First-principles data

a-InGaZnO4 (cooling rate 3 K/ps), O atom (bonded to 2 In and 1 Ga at 1.84 to 2.11 Å), sample 3, generated by quenching, no defect introduced
functional: LAK on r²SCAN geometries
remark: such values missed their lab check; a learned potential made the glass
electric quadrupole coupling constant C_Q of the O-17 nucleus: 5.55 MHz

amorphous InGaZnO_x (In/Ga/Zn molar ratio 1/1/2), O atom (bonded to 1 Ga and 3 Zn at 1.90 to 2.08 Å), sample 2, generated by quenching, no defect introduced
functional: HSE06 on r²SCAN geometries
remark: such values missed their lab check; a learned potential made the glass
electric quadrupole coupling constant C_Q of the O-17 nucleus: -1.39 MHz

amorphous InGaZnO_x (In/Ga/Zn molar ratio 5/1/6), O atom (bonded to 1 In and 3 Zn; 3.48 Å from the defect) at an O vacancy (charge +2; the missing O was bonded to 2 In and 2 Zn; nearest metals In at 2.5 Å, Zn at 2.6 Å, Zn at 2.6 Å, Zn at 2.6 Å and In at 2.7 Å)
functional: LAK on r²SCAN geometries
remark: such values missed their lab check; a learned potential made the glass
electric quadrupole coupling constant C_Q of the O-17 nucleus: 1.10 MHz

amorphous indium zinc oxide with an atomic In:Zn ratio of 1:1, O atom (bonded to 1 In and 3 Zn; 3.92 Å from the defect) at interstitial H (charge +1; as a hydroxyl; nearest metals In at 2.3 Å, Zn at 2.5 Å, In at 2.6 Å, In at 2.6 Å and In at 2.9 Å)
functional: LAK on r²SCAN geometries
remark: such values missed their lab check; a learned potential made the glass
electric quadrupole coupling constant C_Q of the O-17 nucleus: -1.08 MHz

amorphous indium gallium oxide with an atomic In:Ga ratio of 1:1, O atom (bonded to 3 In; 3.67 Å from the defect) at interstitial H (charge -1; as a hydroxyl; nearest metals Ga at 2.4 Å, Ga at 2.5 Å, In at 2.7 Å, In at 2.7 Å and Ga at 2.7 Å)
functional: r²SCAN
remark: such values missed their lab check; a learned potential made the glass; metals trap two of the electrons, and in HSE06 such forms are almost never as stable as charge +1; includes a lasting rearrangement of the glass
electric quadrupole coupling constant C_Q of the O-17 nucleus: 5.11 MHz
asymmetry parameter η of the electric field gradient tensor: 0.21

amorphous InGaZnO_x (In/Ga/Zn molar ratio 4/2/3), O atom (bonded to 2 In and 2 Zn; 3.25 Å from the defect) at interstitial H (charge -1; as H on metal; nearest metals Zn at 1.6 Å, In at 1.9 Å, In at 2.4 Å, In at 3.1 Å and In at 3.2 Å)
functional: r²SCAN
remark: such values missed their lab check; a learned potential made the glass; usually not the lowest form at this charge; includes a lasting rearrangement of the glass
electric quadrupole coupling constant C_Q of the O-17 nucleus: 2.94 MHz
asymmetry parameter η of the electric field gradient tensor: 0.40

amorphous InGaZnO_x (In/Ga/Zn molar ratio 2/1/1), O atom (bonded to 2 In and 2 Zn; 3.24 Å from the defect) at interstitial H (charge -1; as H on metal; nearest metals Ga at 1.8 Å, In at 2.0 Å, Zn at 2.5 Å, In at 3.1 Å and Ga at 3.2 Å)
functional: r²SCAN
remark: such values missed their lab check; a learned potential made the glass; usually not the lowest form at this charge; the sign means little, as η is near 1
electric quadrupole coupling constant C_Q of the O-17 nucleus: 1.81 MHz
asymmetry parameter η of the electric field gradient tensor: 0.98

amorphous gallium zinc oxide with an atomic Ga:Zn ratio of 2:1, O atom (bonded to 3 Ga and 1 Zn; to 2 Ga and 1 Zn without the defect; 3.06 Å from the defect) at an O vacancy holding one H (charge -1; as H on metal; the missing O was bonded to 2 Ga and 2 Zn; nearest metals Ga at 1.1 Å, Ga at 1.7 Å, Zn at 2.5 Å, Ga at 3.2 Å and Zn at 3.4 Å)
functional: r²SCAN
remark: such values missed their lab check; a learned potential made the glass; metals trap two of the electrons, and in HSE06 such forms are almost never as stable as charge +1; includes a lasting rearrangement of the glass
electric quadrupole coupling constant C_Q of the O-17 nucleus: -2.50 MHz
asymmetry parameter η of the electric field gradient tensor: 0.64

amorphous In-Ga-Zn oxide (In:Ga:Zn = 4:1:1), O atom (bonded to 3 In and 1 Ga; to 2 In and 1 Ga without the defect; 3.67 Å from the defect) at an O vacancy (charge +2; the missing O was bonded to 2 In and 1 Ga; nearest metals In at 2.1 Å, In at 2.2 Å, Ga at 2.2 Å, In at 3.2 Å and In at 3.9 Å)
functional: r²SCAN
remark: such values missed their lab check; a learned potential made the glass
electric quadrupole coupling constant C_Q of the O-17 nucleus: -2.74 MHz
asymmetry parameter η of the electric field gradient tensor: 0.86

amorphous InGaZnO_x (In/Ga/Zn molar ratio 1/3/6), O atom (bonded to 1 In, 1 Ga and 2 Zn; 2.99 Å from the defect) at an O vacancy (charge 0; the missing O was bonded to 1 In, 2 Ga and 1 Zn; nearest metals Ga at 1.7 Å, Ga at 1.7 Å, Zn at 1.8 Å, In at 2.7 Å and Ga at 3.2 Å)
functional: r²SCAN
remark: such values missed their lab check; a learned potential made the glass
electric quadrupole coupling constant C_Q of the O-17 nucleus: 1.35 MHz
asymmetry parameter η of the electric field gradient tensor: 0.59

amorphous In2O3, O atom (bonded to 3 In at 2.14 to 2.15 Å), sample 1, generated by quenching, no defect introduced
functional: r²SCAN
remark: such values missed their lab check; a learned potential made the glass
electric quadrupole coupling constant C_Q of the O-17 nucleus: 3.83 MHz
asymmetry parameter η of the electric field gradient tensor: 0.39

amorphous InGaZnO_x (In/Ga/Zn molar ratio 2/3/1), O atom (bonded to 3 In and 1 Ga; 2.49 Å from the defect) at interstitial H (charge -1; as H on metal; nearest metals In at 1.8 Å, In at 2.1 Å, Ga at 2.9 Å, In at 3.0 Å and Ga at 3.4 Å)
functional: HSE06 on r²SCAN geometries
remark: such values missed their lab check; a learned potential made the glass; usually not the lowest form at this charge
electric quadrupole coupling constant C_Q of the O-17 nucleus: -2.55 MHz

amorphous In-Ga-Zn oxide (In:Ga:Zn = 2:1:2), O atom (bonded to 1 In and 2 Zn; 3.56 Å from the defect) at an O vacancy holding one H (charge -1; as H on metal; the missing O was bonded to 1 In, 1 Ga and 1 Zn; nearest metals Ga at 1.8 Å, Zn at 2.0 Å, In at 2.5 Å, Zn at 3.0 Å and Zn at 3.3 Å)
functional: LAK on r²SCAN geometries
remark: such values missed their lab check; a learned potential made the glass; it may ionize in a larger cell; metals trap two of the electrons, and in HSE06 such forms are almost never as stable as charge +1; includes a lasting rearrangement of the glass
electric quadrupole coupling constant C_Q of the O-17 nucleus: 4.60 MHz

amorphous InGaZnO_x (In/Ga/Zn molar ratio 1/2/1), O atom (bonded to 2 In and 1 Ga; 2.89 Å from the defect) at interstitial H (charge +1; as a hydroxyl; nearest metals In at 2.5 Å, Ga at 2.5 Å, In at 2.6 Å, Ga at 3.0 Å and Ga at 3.0 Å)
functional: LAK on r²SCAN geometries
remark: such values missed their lab check; a learned potential made the glass; includes a lasting rearrangement of the glass
electric quadrupole coupling constant C_Q of the O-17 nucleus: 4.63 MHz